1. CoPt6In in P4/mmm: r²SCAN (remark: not the ground state) density of states within about 0.2 eV of the Fermi level 0.767 states/eV per atom, spin polarisation near the Fermi level 4.49 %, largest spin moment on one atom 2.356 μB
2. Nb8Cr in I4/mmm: vdW-DF-C09 density of states within about 0.2 eV of the Fermi level 1.356 states/eV per atom
3. Ru3Ge in Fm-3m: WC density of states within about 0.2 eV of the Fermi level 1.410 states/eV per atom, mean Fermi velocity 2.247 10⁵ m/s, spin polarisation near the Fermi level 6.39 %, largest spin moment on one atom 0.839 μB
4. Sc4SeTe2 in R-3m, +1% equibiaxial strain in (11-20): PBEsol density of states within about 0.2 eV of the Fermi level 1.044 states/eV per atom, energy relative to the unstrained cell 1.909 meV/atom, mean in-plane stress, positive in tension 1.329 GPa
5. Sc3IrZn2 in P4/mmm: AM05+SOC density of states within about 0.2 eV of the Fermi level 0.724 states/eV per atom
6. Mn2FePtNi2 in P4mm: WC density of states within about 0.2 eV of the Fermi level 0.781 states/eV per atom, spin polarisation near the Fermi level -37.51 %, largest spin moment on one atom 3.360 μB
7. Ag5Al4 in Immm, +1.2% biaxial strain in the (010) plane: LAK density of states within about 0.2 eV of the Fermi level 0.334 states/eV per atom
8. ZrSeTe in P3m1: MGGAC density of states within about 0.2 eV of the Fermi level 0.158 states/eV per atom
9. Y2Mg3Si2 in C2/m: r²SCAN density of states within about 0.2 eV of the Fermi level 0.489 states/eV per atom, shear modulus (Hill average) 49.32 GPa, Young's modulus (Hill average) 118.0 GPa, Poisson's ratio (Hill average) 0.196, longitudinal speed of sound in a polycrystal 6.289 km/s, transverse speed of sound in a polycrystal 3.868 km/s
10. C15 CaIr2: LDA density of states within about 0.2 eV of the Fermi level 0.928 states/eV per atom
11. Ta5C3Sb2 in R-3m: HSE06 density of states within about 0.2 eV of the Fermi level 0.426 states/eV per atom
12. Ni6AlSe2 in I4mm: r²SCAN (remark: doubtful: the average over energy may be far from the value at the Fermi level itself, and can even change the other way) density of states within about 0.2 eV of the Fermi level 0.606 states/eV per atom